We ran rev-vdW-DF2 on dissociation of H from adsorbed BH2OC(CH3)(CHC(CH3)(O)), leaving BHOC(CH3)(CHC(CH3)(O))* with H* also adsorbed, at Ni(111) (remark: not checked against measurements) and found that its reaction energy with each species adsorbed separately is -0.52 eV. When the reaction N-H* + Ru(dmpd)2 → N-Ru(dmpd)* + Hdmpd (Ru(dmpd)2 = bis(2,4-dimethylpentadienyl)ruthenium) on β-Si3N4(0001) surface terminated with 6.0 OH nm⁻² and 6.0 NH nm⁻² (cell footprint 1.50 nm²) is calculated with rev-vdW-DF2//r2SCAN+rVV10 (remark: not checked against measurements; the slab has a lower form), the reaction energy with the products still adsorbed, referenced to the separated reactants is 0.49 eV, the energy of the separated products relative to the separated reactants is 1.04 eV and the energy required to desorb the gaseous product is 0.55 eV. We ran RPBE//rev-vdW-DF2 on the reaction Ru(CH3C(CH2)CHC(CH2)CH2)(EtCp)* → Ru(EtCp)* + CH3C(CH2)CHC(CH2)CH2* on Ru(10-15) (remark: this method puts whole depositions too far uphill) and found that its reaction energy with each species adsorbed separately is -1.38 eV. We ran r2SCAN+rVV10 on the reaction Hf(NEtMe)4 → C12H31HfN4* + H* (by C-H scission; Hf(NEtMe)4 = tetrakis(ethylmethylamido)hafnium) at a full inhibitor layer of 3-hexyne (bound by hexyne → C6H9* + ½ H2; 2.7 per nm²), less one molecule per cell, on bare copper(111) (cell footprint 1.48 nm²) (remark: not checked against measurements; a product has no bond to the surface, and might desorb; the inhibitors move aside, over an unknown barrier) and found that its reaction energy with the products still adsorbed, referenced to the separated reactants is 0.04 eV.